DFT results

Q: What does r²SCAN give for the (110) surface of Y2SbTe [P4/mmm] (15.3 Å film)?
A: The surface energy is 0.51 J/m².

Task: estimate the r²SCAN result for the (101) surface of FeCu2Al4 [I4/mmm] (11.5 Å film).
Answer: surface energy 1.64 J/m²